Calculated properties

Q: What does rev-vdW-DF2//r2SCAN+rVV10 give for the reaction [CHO2]* + MoO2Cl2 → Cl* + [CHO2]MoO2Cl at a full inhibitor layer of HCOOH (bound by HCOOH + OH* → CHO2* + H2O; 4.1 per nm²) on amorphous SiO2 with 4.1 OH per nm² (1.45 nm² cell) (remark: not checked against measurements; an unconfirmed saddle; one patch of a glass that a learned potential made; the slab has a lower form)?
A: The ΔE‡ relative to the separated reactants is 1.03 eV and the surface reaction barrier starting from the adsorbed state is 1.77 eV.